Computed values

Within PBE+D3(BJ), Cd2SbCl [R3m] (remark: doubtful) is found to have a mean carrier speed at the Fermi energy of 3.593 10⁵ m/s. Within DFT-LDA, simple cubic Sn is found to have a mean carrier speed at the Fermi energy of 13.45 10⁵ m/s. Within SCAN, V2MoRu [Fm-3m] (remark: doubtful) is found to have a mean carrier speed at the Fermi energy of 3.121 10⁵ m/s. Within r2SCAN+rVV10, rhombohedral InGaAs2 [R-3m] (remark: doubtful) is found to have a mean carrier speed at the Fermi energy of 7.757 10⁵ m/s. tetragonal CoCuAl [I4mm] was studied in DFT (PBEsol), where its mean carrier speed at the Fermi energy equals 3.997 10⁵ m/s, its G_H equals 80.26 GPa, its VRH Young's modulus equals 208.7 GPa, its elastic modulus C11 equals 238.2 GPa, its elastic modulus C12 equals 138.8 GPa and its elastic modulus C13 equals 151.8 GPa. Within DFT (PBEsol), trigonal RhAgCu [P3m1] (remark: doubtful) is found to have a mean carrier speed at the Fermi energy of 3.538 10⁵ m/s. tetragonal CaTe3 [P4/mmm] was studied in DFT (PBE), where its mean carrier speed at the Fermi energy equals 15.50 10⁵ m/s. rhombohedral TaSSe [R3m] was studied in r2SCAN+D3(BJ), where its mean carrier speed at the Fermi energy equals 2.747 10⁵ m/s.